[r²SCAN] Nb2P (Pnma, #62): Nb 4d projected DOS at the Fermi level (states/eV per Nb atom) = 0.67, P 3p projected DOS at the Fermi level (states/eV per P atom) = 0.089